Simulation summary

Compound	Space group	System	Theory	Remark	Result
Ta₂IrNiSi₄	Pm	-	r²SCAN	-	DOS near E_F (about ±0.4 eV) 0.316 states/eV per atom
Heusler TiPd₂Sn	-	-	TM	-	DOS near E_F (about ±0.4 eV) 0.649 states/eV per atom
LaRu₂GeP	I4mm	point defect Ge_Ru⁰, periodic cell with 25 atoms	HSE06	-	DOS near E_F (about ±0.4 eV) 0.381 states/eV per atom
Rh2Au3Zn4	P-3m1	neutral Au vacancy (next to 3 Au, 4 Rh and 7 Zn), 36-atom cell	r2SCAN+SOC	-	DOS near E_F (about ±0.4 eV) 0.267 states/eV per atom
MoIrO₆	P4/mnc	-	HISS	-	DOS near E_F (about ±0.4 eV) 0.343 states/eV per atom
SnC	C2/m	-	r²SCAN	-	DOS near E_F (about ±0.4 eV) 0.255 states/eV per atom
PdAu₆	P4/mmm	point defect Pdᵢ⁰, periodic cell with 28 atoms	HSE06	-	DOS near E_F (about ±0.4 eV) 0.236 states/eV per atom
TaMn2Ga	P4/mmm	Zn substituting for Ga, 1 in 8	GGA-PBEsol	-	DOS near E_F (about ±0.4 eV) 0.686 states/eV per atom; electron spin polarization in an energy window around E_F -56.66 %; total magnetic moment per cell 17.49 Bohr magnetons; largest local magnetic moment (spin contribution) 1.339 Bohr magnetons
γ-GdH₃	-	point defect Liᵢ⁰, periodic cell with 24 atoms	PBEsol+SOC	-	DOS near E_F (about ±0.4 eV) 0.417 states/eV per atom; total magnetic moment per cell 41.53 Bohr magnetons; largest local magnetic moment (spin contribution) 6.732 Bohr magnetons; magnitude of the largest atomic orbital magnetic moment 0.038 Bohr magnetons
Ti₃NiS₆	P3̄1c	point defect Sn_Ni, 1-in-4 replacement	LDA	-	DOS near E_F (about ±0.4 eV) 0.458 states/eV per atom
BaPtZn₃	I4mm	point defect v_Pt⁰, periodic cell with 25 atoms	r2SCAN+SOC	-	DOS near E_F (about ±0.4 eV) 0.503 states/eV per atom
Sc₂Te	C2/m	-	r²SCAN	-	DOS near E_F (about ±0.4 eV) 0.871 states/eV per atom
MgWPt2	P4/mmm	-	HSE06	-	DOS near E_F (about ±0.4 eV) 0.394 states/eV per atom
WTi₂IrO₈	Cmm2	point defect v_Ti⁰ (site 2 of 2), periodic cell with 24 atoms	optB86b-vdW	-	DOS near E_F (about ±0.4 eV) 0.386 states/eV per atom
InGa5N5As	Cm	Sn substituting for Ga (site 2 of 5), 1 in 15	GGA-PBEsol	-	DOS near E_F (about ±0.4 eV) 0.085 states/eV per atom
Pt3In	C2/m	Pb substituting for In, 1 in 8	r²SCAN	-	DOS near E_F (about ±0.4 eV) 0.603 states/eV per atom
RhPdNi₂Ge₂	P4mm	point defect Pd_Ge⁰ (next to 4 Ni, 4 Pd and 1 Rh), periodic cell with 24 atoms	r²SCAN	-	DOS near E_F (about ±0.4 eV) 0.690 states/eV per atom
YIrSi	Pnma	-	HSEsol	-	DOS near E_F (about ±0.4 eV) 0.264 states/eV per atom
BaIrO₅	P1̄	-	MS-PBEl	-	DOS near E_F (about ±0.4 eV) 0.596 states/eV per atom
Zn	R-3m	Cd substituting for Zn (site 1 of 2), 16.7% Cd	HISS	-	DOS near E_F (about ±0.4 eV) 0.203 states/eV per atom
Hf4AuGaN2	P-6m2	Ge substituting for Ga, 1 in 4	GGA-PBEsol	-	DOS near E_F (about ±0.4 eV) 0.370 states/eV per atom
Y2Pt3CuGa4	C222	Lu substituting for Y, 1 in 6	HSE12s	doubtful: the cells may differ in a second way, such as a distortion that only some of them made, so their differences needn't come from the stated change	DOS near E_F (about ±0.4 eV) 0.421 states/eV per atom
Ag₃AsSe₄	P4̄3m	point defect Cl_Se, 1-in-16 replacement	r2SCAN+SOC	-	DOS near E_F (about ±0.4 eV) 0.347 states/eV per atom
CuAlGe	F4̄3m	point defect Alᵢ⁰, periodic cell with 24 atoms	r²SCAN	-	DOS near E_F (about ±0.4 eV) 0.264 states/eV per atom